Computed values

* Sc4SiCSb [Cmcm, orthorhombic]: r2SCAN volume per atom 19.9 Å³ per atom
* Y5Sn2Sb2 [Cmce, orthorhombic]: r2SCAN+rVV10 elastic constant C11 138 GPa, elastic constant C12 40.7 GPa, elastic constant C13 39.5 GPa, elastic constant C22 124 GPa, elastic constant C23 25.0 GPa, elastic constant C33 125 GPa
* TlRuTeO6 [P312, trigonal]: r2SCAN Θ_CW -203 K
* Ti3ZnN [P63/mmc, hexagonal]: r2SCAN plasma frequency 2.64 eV, √⟨v_F²⟩ 3.53 ×10⁵ m/s, figure of merit ρ_0λ 25.0 ×10⁻¹⁶ Ω m², smallest intraband plasma frequency 2.19 eV, maximum plasma frequency 3.37 eV, ρ × λ (best axis) 15.0 ×10⁻¹⁶ Ω m²
* Y3AsP2 [P-3m1, trigonal]: r2SCAN mean net atomic charge of Y from Bader analysis 1.85 e, mean net atomic charge of As from Bader analysis -1.80 e, mean net atomic charge of P from Bader analysis -1.88 e
* HfVW [Imma, orthorhombic]: r2SCAN occupation n_5d per Hf atom 3.0, hafnium 5d band centre (filled states only, Fermi level at zero) -1.35 eV, occupation n_3d per V atom 3.9, vanadium 3d band centre (filled states only, Fermi level at zero) -1.13 eV, occupation n_5d per W atom 5.1, tungsten 5d band centre (filled states only, Fermi level at zero) -1.89 eV
* Ti3Ta2Al2 [R-3m, rhombohedral]: r2SCAN net magnetization 0.00 μ_B/atom
* Y2CuAl8 [P4/mmm, tetragonal]: r2SCAN mean interband ε″ (800–2500 nm) 30